1. ZrGeO4 (Cmmm): PBE average electron effective mass 0.36 mₑ